Computed values

[SG4] Rb2AsGeH (space group P21/m): theoretical smallest direct gap = 0.226 eV
[r2SCAN] intermetallic Nb3Mo2Cu (space group P4/mmm): density of states within about 0.2 eV of the Fermi level = 0.843 states/eV per atom, shear modulus (Hill average) = 57.30 GPa, Young's modulus (Hill average) = 157.0 GPa, elastic constant C11 = 332.6 GPa, elastic constant C12 = 161.9 GPa, elastic constant C13 = 131.9 GPa
[r2SCAN] ordered Rb0.5K0.5AgCl3 (space group P-1): theoretical band gap = 0.00 eV
[v2-sregTM] As8Te3 (space group R-3m), at 1 GPa (remark: doubtful: the k-mesh, or the interpolation on it, may be too coarse): density of states within about 0.4 eV of the Fermi level = 0.205 states/eV per atom